ordered GaSb0.25P0.75 (space group P-43m) was studied in GFN1-xTB (tight binding), where its incompressibility equals 67 GPa.
ordered Sn2.5Ge1.5C (space group Cm) was studied in PET-MAD-S 1.6 (machine-learned potential), where its incompressibility equals 65 GPa.
NiMo (space group P2/m) was studied in SevenNet-l3i5 (machine-learned potential), where its incompressibility equals 238 GPa.
L12 TaIr3 was studied in SevenNet-l3i5 (machine-learned potential), where its incompressibility equals 336 GPa.
Within PBE+D3(BJ), zinc-blende AlAs (space group F-43m) is found to have an incompressibility of 72 GPa. Experiment gives AlAs (F-43m) a bulk modulus of 77.2 GPa.
In4GaAlAs6 (space group P3m1) was studied in PET-OMAD-S (machine-learned potential), where its incompressibility equals 56 GPa.
Within DFT-PBEsol, Mg3Tm (space group Pm-3m) is found to have an incompressibility of 34 GPa.
Ti2TaMoCo8 (space group P3m1) was studied in EAM (force field), where its incompressibility equals 170 GPa.
AlVS4 (space group I-4) was studied in PET-OMat-S (machine-learned potential), where its incompressibility equals 14 GPa.
Within optB88-vdW, ordered Si0.5Sn0.5 (space group R-3m) is found to have an incompressibility of 51 GPa.
Within PET-OMat-S (machine-learned potential), RbBiTe2 (space group P63/mmc) is found to have an incompressibility of 24 GPa.
Within PET-OMat-S (machine-learned potential), LaBiFe2O6 (space group R3) is found to have an incompressibility of 120 GPa.